According to r²SCAN, Ga3As2Sb (P2/m, no. 10) (using the In3As2Sb cell parameters) has an average nearest-neighbor distance of 2.621 angstrom and an average of the 6 shortest interatomic distances from the Ga site of 2.944 angstrom.